crystal, case, method, remark, activation barrier from the adsorbed reactant [eV]
reaction Si(CH3)(OC(CH3)(CHC(CH3)(O)))* → acac* + SiCH3* on Ru(0001), acac: acetylacetonate, r2SCAN+rVV10//rev-vdW-DF2, the same calculation in rev-vdW-DF2 missed its lab check, 0.48